DFT results

Within rev-vdW-DF2+SOC, Ni$_{3}$Co$_{3}$Ir$_{4}$ (P4/mmm, #123) (1:1 superlattice) is found to have a near-Fermi-level density of states (DOS, window half-width ≈ 0.4 eV) of 1.423 states/eV per atom, a maximum spin magnetic moment on a single atom of 1.417 Bohr magnetons and a largest absolute orbital contribution to an atom's magnetic moment of 0.073 Bohr magnetons. Co$_{3}$RuNb$_{2}$ (R$\bar{3}$m, #166) was studied in TASK, where its near-Fermi-level density of states (DOS, window half-width ≈ 0.4 eV) equals 1.320 states/eV per atom. ZrTiGaC (Pm) (1 + 1 superlattice) was studied in SG4, where its near-Fermi-level density of states (DOS, window half-width ≈ 0.4 eV) equals 0.464 states/eV per atom. Within WC, SnCoCuAg (Pmmm, #47) is found to have a near-Fermi-level density of states (DOS, window half-width ≈ 0.4 eV) of 0.708 states/eV per atom. NiCuRh$_{8}$ (P4/nmm, #129) (2:2 superlattice) was studied in DFT-PBEsol, where its near-Fermi-level density of states (DOS, window half-width ≈ 0.4 eV) equals 1.409 states/eV per atom. CoIr$_{2}$Ta (Ama2, #40) was studied in DFT-PBEsol, where its near-Fermi-level density of states (DOS, window half-width ≈ 0.4 eV) equals 0.665 states/eV per atom. Ru$_{2}$BC (P$\bar{6}$m2, #187) (1:1 superlattice) was studied in AM05, where its near-Fermi-level density of states (DOS, window half-width ≈ 0.4 eV) equals 0.351 states/eV per atom. CrHfC2 (I41/amd) was studied in r²SCAN+rVV10, where its near-Fermi-level density of states (DOS, window half-width ≈ 0.4 eV) equals 0.474 states/eV per atom, its spin polarization ratio near the Fermi energy equals 75.03 % and its maximum spin magnetic moment on a single atom equals 2.091 Bohr magnetons.